Calculations on tricarbonyl(1,3-cyclohexadiene)ruthenium adsorbed on a full inhibitor layer of trimethoxy(propyl)silane (bound by Si(nPr)(OMe)3 → SiC6H15O3* + ½ H2; 1.9 per nm²) on clean ruthenium (0001) surface (1.57 nm² cell) with transition-state theory on rev-vdW-DF2//r2SCAN+rVV10 (remark: not checked against measurements; it binds more strongly between the inhibitors; with estimated vibrations) yield a lg(k_des/s⁻¹), molecular desorption, T = 150 °C of 12.5.